First-principles data

| Formula | Symmetry | Functional | Result |
|---|---|---|---|
| RbLi2BiCl6 | R-3, no. 148 | DD-RSH-CAM | calculated Eg 6.3 eV |
| AuCu2Al | P2_1/m, no. 11 | EAM (force field) | lowest ω_opt(Γ) (< 0 if imaginary) 66.06 cm^-1 |